First-principles data

DFT-HSE06 predicts that a Pd atom occupying an Al lattice site in wurtzite aluminum nitride (P6₃mc) (charge -1, spin 1, about Cs symmetry, nucleus: N with 3 Al at 1.81 to 1.85 Å and 1 Pd at 2.14 Å, 2.14 Å from the atom with the most spin, mean of 2 alike) has a p contribution to the site's PAW-sphere spin magnetisation of 0.074 electrons.

DFT-HSE06 gives Ga on Hf's site next to Si on Hf's site in HfZrO4 (Pc) (polar orthorhombic phase, Hf and Zr in alternate (001) planes, charge 0, spin 1/2, about C1 symmetry, nucleus: O with 1 Ga at 1.89 Å, 1 Zr at 2.15 Å and 1 Hf at 2.22 Å, 2.99 Å from the atom with the most spin) (remark: a lower, rearranged state exists) a p contribution to the site's PAW-sphere spin magnetisation of 0.014 electrons.

DFT-HSE06 gives F on O's site next to La on Hf's site in monoclinic HfO2 (P21/c) (charge +1, spin 1/2, on the O site with 3 Hf at a mean 2.08 Å, about C1 symmetry, nucleus: O with 2 Hf at 2.04 to 2.11 Å, 1 O at 2.09 Å and 1 La at 2.35 Å, with the most spin) a p contribution to the site's PAW-sphere spin magnetisation of 0.423 electrons.

DFT-HSE06 predicts that a Cr atom occupying an Al lattice site in alpha-aluminum oxide (R3̄c) (charge -1, spin 2, about C1 symmetry, nucleus: O with 3 Al at 1.80 to 1.92 Å and 1 Cr at 2.20 Å, 2.2 Å from the atom with the most spin) has a p contribution to the site's PAW-sphere spin magnetisation of 0.024 electrons.

DFT-HSE06 predicts that the Al–N complex (Al_B–N_B) in hexagonal boron nitride (at the measured lattice, charge -1, spin 1/2, about C1 symmetry, nucleus: N with 3 B at 1.43 to 1.48 Å, 1.48 Å from the atom with the most spin, the lower in isotropic coupling's size of 2 such) (remark: this charge is never the stable one; a lower, rearranged state exists) has a p contribution to the site's PAW-sphere spin magnetisation of 0.022 electrons.

DFT-HSE06 predicts that an Ir atom occupying a Ga lattice site in beta-gallium(III) oxide (charge +1, spin 1/2, on the Ga site with 6 O at a mean 2.00 Å, about Cs symmetry, nucleus: O with 2 Ga at 1.88 Å and 1 Ir at 1.95 Å, 1.95 Å from the atom with the most spin) has a p contribution to the site's PAW-sphere spin magnetisation of 0.103 electrons.

DFT-HSE06 predicts that the La–Ta complex (La_Zr–Ta_Zr) in monoclinic zirconium dioxide (P2₁/c) (charge +1, spin 1/2, about C1 symmetry, nucleus: O with 1 Ta at 2.02 Å, 1 Zr at 2.08 Å, 1 O at 2.09 Å and 1 La at 2.40 Å, 2.09 Å from the atom with the most spin) (remark: a lower, rearranged state exists) has a p contribution to the site's PAW-sphere spin magnetisation of 0.343 electrons.

DFT-HSE06 gives interstitial H next to interstitial H in ZrSiO4 (I41/amd) (charge +1, spin 1/2, about C1 symmetry, nucleus: O with 1 Si at 1.62 Å and 2 Zr at 2.22 to 2.25 Å, 2.25 Å from the atom with the most spin) (remark: this charge is never the stable one) a p contribution to the site's PAW-sphere spin magnetisation of 0.002 electrons.